Formula  Symmetry  Functional  Remark  net magnetic moment μ [μB/atom]
AuInMg2S4  Cm  DFT-HSE06  -  0.00
tetragonal spinel LiZnNbO4  P4322  r2SCANh  -  0.00
Cu2In2S3Se  C2  DFT-HSE06  -  0.00
Cd4Se3Te  R3m  r2SCAN+rVV10  -  0.00
cubic perovskite BaO3Ti  -  r2SCAN0  -  0.00
YbPd3  Pm-3m  DFT-r2SCAN  the magnetic order is undecided  0.16
CdAl4As4S  R3m  DFT-r2SCAN  -  0.00
Th6NiC4  Cmcm  DFT-r2SCAN  -  0.00
Ba2F2Te  I4/mmm  DFT-r2SCAN  -  0.00
Pt3S8Ta2  Pbam  r2SCAN+rVV10  -  0.00
GeIr  Pnma  r2SCAN+rVV10  -  0.00
Ba6PtAg  C2  DFT-r2SCAN  the magnetic order is undecided  0.08
AlLiSe2  Pna21  DFT-r2SCAN  -  0.00
GeInTe  R-3m  vdW-DF-cx  -  0.00
Ca2OP2Sr2  I4/mmm  DFT-r2SCAN  -  0.00
Fe3Ga2Mn3  P-6m2  DFT-r2SCAN  -  2.31